DFT results

SiF3-OSi(NH2)3 + OH⁻ reaction in water (Si–O cleavage, silicon oxynitride cluster model), 3 additional explicit water molecules, 1 M etchant, associative mechanism
functional: r²SCAN-D4/SMD//B3LYP-D4
remark: this method missed its lab check; in ωB97M-V/SMD it lies below a neighboring minimum, so is no barrier from that side
Gibbs free energy change from the isolated reactants to the second transition state (involving 2 H transfers) at 25 °C: -1.7 kJ mol⁻¹
Gibbs free energy of TS3 (Si-O bond formation) relative to the separated reactants at 25 °C: -32.3 kJ mol⁻¹
fourth transition-state free energy with respect to infinitely separated reactants (hydrogen transfer, 25 °C): -44.2 kJ mol⁻¹

dimerized Si(100) (2×1) with a monolayer of H, one on each dimer atom, Zr atom (bonded to 4 Cl and H) of intact adsorbed ZrCl4, surface coverage 0.85 nm⁻²
functional: PBEsol ΔSCF on r²SCAN+rVV10 geometries
remark: its lab check passed, but had no case like this; its calibration, in a metal, may not carry over; less sure, as electrons probably drifted into a level that the hole pulls down; less sure for a transition metal in a compound
E_B(Zr 3d5/2) (adsorbate-free surface E_vac = 0, calibrated to one experimental line): 187.02 eV